CdPbSSe (Cm) / GGA-PBE / mean distance from the Pb site to its 4 nearest neighbours: 2.953 Å
PbS6Ta2 (C2/m) / PBE+D3(BJ) / mean distance from the Pb site to its 4 nearest neighbours: 2.950 Å
Pb5GeSi2 (Cm) / r²SCAN / mean distance from the Pb site to its 4 nearest neighbours: 2.823 Å
ordered PbSi0.25Ge0.75 (Pm) / GGA-PBE / mean distance from the Pb site to its 4 nearest neighbours: 2.896 Å
GePbSi10 (Cm) / GGA-PBE / mean distance from the Pb site to its 4 nearest neighbours: 2.598 Å
GeN4PbSi (Pm) / GGA-PBE / mean distance from the Pb site to its 4 nearest neighbours: 2.141 Å
PbSiSn (Pm) / GGA-PBE / mean distance from the Pb site to its 4 nearest neighbours: 2.877 Å
ordered Mg0.5Cd0.5PbO2 (Pm) / r²SCAN / mean distance from the Pb site to its 4 nearest neighbours: 2.508 Å